Calculated properties

## amorphous Co–Fe–Ga–B (55 at.% Co, 22 at.% Fe, 8 at.% Ga and 15 at.% B)
r2SCAN results
remark: a learned potential made the glass
mass density ρm: 8.153 g cm⁻³
average coordination number: 12.145
mean bond length: 2.468 angstrom
ΔE_form: 0.011 eV/atom